Computed values

Ca3MgO (#221) by r2SCAN meta-GGA -> surface energy for the energetically favored orientation and termination 0.57 J/m^2, electron work function for the energetically most favorable surface orientation and termination 2.84 eV